reaction Ti(CH3CH(CH3)O)3(CH3C(CH3)O)* → Ti(CH3CH(CH3)O)3* + CH3C(CH3)O* on Si-terminated C54-TiSi2(111); RPBE//rev-vdW-DF2 (remark: this method puts whole depositions too far uphill); reaction energy for separately adsorbed reactants and products -0.49 eV
the reaction SiHCl3* → SiHCl2* + Cl* on Si-terminated HfSi(210) (axes b < c < a); r²SCAN+rVV10//rev-vdW-DF2 (remark: not checked against measurements); reaction energy for separately adsorbed reactants and products -0.88 eV